We ran r2SCAN+rVV10 on Ta3Pd2 (I4/mmm, no. 139) and found that its cell volume per atom is 16.5 Å³ per atom. When GeV2O6 (P-1, no. 2) is calculated with HSE, the cutoff MFP giving half of the total lattice thermal conductivity at room temperature by the BTE with the HSE06 hybrid functional is 33.0 nm and the 4ph share of the total scattering rate of heat-carrying phonons at room temperature (HSE06 phonon BTE) is 5.1 %. When Pd4Au5 (I4/mmm, no. 139) is calculated with r²SCAN, the formation energy per atom is -0.10 eV per atom. We ran r2SCAN+rVV10 on a PrNi2Bi2(112) slab (P4/nmm, no. 129) (no spin) and found that its surface energy per unit area is 0.96 J m-2. When an orthorhombic barium silicide(210) slab is calculated with r²SCAN, the surface energy per unit area is 0.48 J m-2. When NbFe3Ni12 (Im-3m, no. 229) is calculated with r²SCAN, the modulus of rigidity (G) is 99 GPa and the Young's modulus E is 259 GPa. We ran r²SCAN on NdNiSi2 (Cmcm, no. 63) and found that its formation energy per atom is -0.85 eV per atom. We ran r2SCAN+U on monoclinic copper monoxide (C2/c, no. 15) (remark: without scattering by spins) and found that its lattice thermal conductivity along the a axis at room temperature from the Boltzmann transport equation with r2SCAN+U is 67.54 W/(m·K), its b-axis κL at room temperature from the phonon BTE with r2SCAN+U is 44.58 W/(m·K), its phonon thermal conductivity in the c direction at room temperature from the BTE with r2SCAN+U force constants is 34.21 W/(m·K), its r2SCAN+U Boltzmann-transport lattice thermal conductivity κl along the highest-κ direction at room temperature is 68.95 W/(m·K) and its directionally averaged isotopically pure lattice thermal conductivity κ_lat at room temperature from the Boltzmann transport equation with r²SCAN+U is 49.79 W/(m·K). As measured, CuO (C2/c) has a thermal conductivity of 17.7 W/(m K) (ceramic, 311 K, bulk density 6.76 g/cm3) and a thermal conductivity of 13.5 W/(m K) (298 K). We ran phonons at Γ and the response to a field (r2SCAN+rVV10) on Sr2PBr (R-3m, no. 166) and found that its εs (AMSET input) is 10.7 and its effective polar-mode energy Epo is 25 meV. When a ZrMnFe(010) slab (Amm2, no. 38) is calculated with r²SCAN, the surface energy per unit area is 2.20 J m-2. We ran r2SCAN+DMFT at 600 K with a fixed double counting on MnAu4 (I4/m, no. 87) and found that its visible light transmittance of a 10 nm metal film (DMFT) is 26 %, its energy gap of the paramagnetic phase in the DMFT optical-response calculation is 0.0 eV, its DMFT optical spectral weight below 0.5 eV relative to band theory is 147 %, its absorption coefficient at a wavelength of 5000 nm from dynamical mean-field theory is 34.1 per μm, its DMFT reflectance at 5000 nm is 87 % and its solar absorptance αs of a planar surface (DMFT) is 30.7 %. We ran r²SCAN on Hf4N5 (I4/m, no. 87) and found that its net spin moment is 0.00 μB per atom. When BaSrZn (P4/nmm, no. 129) is calculated with phonons alone in r2SCAN, at 300 K, the r2SCAN electron mean free path at room temperature, including any spin-orbit correction is 5.6 nm and the phonon-limited electrical resistivity at room temperature (r2SCAN, including any spin-orbit correction) is 42.41 micro-ohm cm. We ran r²SCAN on Sc7Pd2Te2 (Imm2, no. 44) and found that its average interband ε2 from 800 to 2500 nm is 29.3, its average C_abs/V of a small sphere in water (λ = 700–1350 nm) is 6.7 μm² per μm³ and its average C_abs/V of a small sphere in water (λ = 400–700 nm) is 19.7 μm² per μm³. When Y2BeO4 (Pnma, no. 62) is calculated with r²SCAN, the ion-clamped dielectric constant (r²SCAN) is 3.53. We ran r²SCAN on Lu3Ir7B2 (R-3m, no. 166) and found that its bulk modulus is 238 GPa. We ran r²SCAN on CrCo2 (Cmcm, no. 63) and found that its bulk modulus is 143 GPa. We ran r²SCAN on Ta (Im-3m) and found that its bulk modulus is 203 GPa. In experiments on it, the bulk modulus is 191 GPa (bcc). When NaCl-type thallium monoiodide is calculated with a learned potential, harmonic, on a structure that the potential relaxed and DFT didn't, the MLIP-predicted lowest ω_opt(Γ) (< 0 if imaginary) is 59 1/cm, the MLIP highest zone-center phonon frequency without the non-analytical correction is 59 1/cm, the lowest cell-doubling zone-boundary phonon frequency (MLIP, imaginary modes shown as negative) is 12 1/cm, the most negative phonon frequency (MLIP, 0 if no imaginary modes) is 0 1/cm, the highest phonon frequency from a machine-learned interatomic potential is 97 1/cm and the ⟨ωph⟩ (ML potential) is 49 1/cm. In the lab, TlI (CsCl type, Pm-3m) shows a zone-centre TO phonon of 52 cm⁻¹. We ran r²SCAN on Gd4Te7 (P-4m2, no. 115) and found that its cell volume per atom is 31.1 Å³ per atom. We ran HSE on Ca7Mo4O19 (C2/m) and found that its net spin moment is 0.00 μB per atom. We ran AMSET without the carriers' screening of phonons (r2SCAN's bands fitted to HSE06's, with spin-orbit coupling) on ternary skutterudite Rh2Ge3S3 (R-3) and found that its μh (AMSET, 600 K) is 117 cm2/V·s, its peak thermoelectric power factor (PF) for holes calculated with AMSET at 600 K is 11.1 μW/(cm K²), its p-type Seebeck coefficient S (10¹⁹ cm⁻³, 600 K, AMSET) is 239 uV/K, its p-type zT_max at 600 K for an assumed κ_lat is 0.46, its hole drift mobility along the second-best axis at T = 600 K from AMSET is 113 cm2/V·s and its hole POP scattering rate at 600 K (undoped crystal) is 45.0 per ps. We ran r²SCAN on Sc3Te4 (Cmmm) and found that its calculated bandgap energy is 0.00 eV. When the (10-12) surface of LaMg2Bi2 (P-3m1) is calculated with GGA-PBEsol, the WF is 3.65 eV.